Computed values

rhombohedral ordered Sn<sub>1.5</sub>Ge<sub>0.5</sub>SiN<sub>4</sub> (R3m) by r²SCAN -> unit-cell parameter a 5.997 Å, c-axis lattice parameter 14.73 Å
cubic IrMoV<sub>2</sub> (Fm-3m), Ni-on-Ir substitution, substituted fraction x = 1/8 by r²SCAN -> unit-cell parameter a 6.049 Å, average distance from the dopant site to its 8 nearest neighbors 2.607 Å, change in average atomic volume -0.411 %
tetragonal INdO<sub>4</sub>Sb<sub>2</sub> (P4/mmm) by GGA-PBEsol -> unit-cell parameter a 3.850 Å, c-axis lattice parameter 9.341 Å, ρ 6.940 g cm⁻³, mean nearest-neighbour distance 2.372 Å, Sb–neighbour distance averaged over the 4 closest atoms 2.177 Å
trigonal Ni<sub>2</sub>Rh<sub>7</sub> (P-31m), Co-on-Ni substitution, substituted fraction x = 1/6 by r²SCAN -> unit-cell parameter a 4.603 Å, c-axis lattice parameter 6.486 Å, average distance from the dopant site to its 12 nearest neighbors 2.630 Å, change in average atomic volume 0.099 %